Computed values

HSE06 hybrid DFT run on CsF₂, (001)-oriented film, about 11 Å thick, with Cl for the outermost F finished: computed band gap E_g = 0.00 eV
r2SCAN meta-GGA run on NiAl5 (space group P4/mmm), (110) surface, 5.9 Å film finished: computed band gap E_g = 0.00 eV
HSE06 hybrid DFT run on Ti₂MoGe₂Si₄, (001)-oriented film, about 13 Å thick (on the ordered crystal's own axes), with Pt for the outermost Si finished: computed band gap E_g = 0.00 eV
HSE06 hybrid DFT run on (101̄0) hexagonal Sc₃Rh₂In₃ surface (space group P6̄2m), 6.4 Å film finished: computed band gap E_g = 0.00 eV
HSE06 hybrid DFT run on monoclinic Cd₃Zn₂SeTe₄ (space group Cm) finished: computed band gap E_g = 1.43 eV
HSE06 hybrid DFT run on MgIr₂Sn₂, (101̄0)-oriented film, about 12 Å thick (on the ordered crystal's own axes), with Pt for the outermost Ir finished: computed band gap E_g = 0.00 eV
HSE06 hybrid DFT run on trigonal Li₁₄Mn₂O₉ (space group P3̄) finished: computed band gap E_g = 3.94 eV
HSE12s run on rhombohedral TiPt₂Al₄ (space group R3̄m) finished: computed band gap E_g = 0.00 eV
vdW-DF-cx run on (112̄0) trigonal InGaP₂ surface (space group P3m1), 8.0 Å film finished: computed band gap E_g = 1.70 eV [lab value: InGaP2 (phase not stated): band gap 1.83 eV (p-type)]
BEEF-vdW run on HfNbPd (space group P4/nmm), (100) surface, 6.8 Å film finished: computed band gap E_g = 0.00 eV
TASK run on Pd5SnTe2 (space group I4/mmm), sheet, 1 layer finished: computed band gap E_g = 0.00 eV
evGW0@PBEsol run on (001) tetragonal Li₂O surface (space group P4₂/mnm), 4.6 Å film (remark: doubtful) finished: computed band gap E_g = 5.72 eV [lab value: bulk Li2O (Fm-3m): band gap 8.0 eV (single crystal)]